Q: What does HSE06@PBE give for a (110) film of InSb (about 12 Å thick, with P for the outermost Sb)?
A: The ionization energy is 5.0 eV.

Task: estimate the GGA-PBE result for LuNbO8Si2 (I-4m2).
Answer: bulk modulus 196 GPa